Calculated properties

BaHf4N6 (space group Cmcm, no. 63) / HSE06 with spin-orbit coupling where it matters, at 300 K / density of states effective mass of holes calculated with the HSE06 hybrid functional: 2.25 mₑ
MnFeCo2 (space group P4/mmm, no. 123) / r²SCAN / formation energy E_f of the most favorable swap defect between two different elements: 0.05 eV
SrCuSb2 (space group Pnma, no. 62) / r²SCAN / heat of formation: -0.6 eV per atom
LiGe2N3 (space group Cmc21) / the study of doping limits (r2SCAN+rVV10, against HSE06's band edges) / n-type doping limit below the conduction band minimum: 0.51 eV / p-type doping limit relative to the valence band maximum: 1.54 eV / larger of the doping-limit offsets E_C − E_lim(n) and E_lim(p) − E_V: 1.54 eV
Hf3BN2 (space group P-3m1), (10-12) surface / r²SCAN / E_vac − E_F: 3.1 eV
SrMgAs2O7(10-4) surface (space group P21/c, no. 14) / r²SCAN / surface energy γ: 0.7 J m⁻²
SnTe5(10-12) surface (space group P-3m1, no. 164) / r2SCAN+rVV10 / surface energy γ: 0.3 J m⁻²
LaRu3B2(21-31) surface (space group P6/mmm, no. 191) / r²SCAN / surface energy γ: 2.0 J m⁻²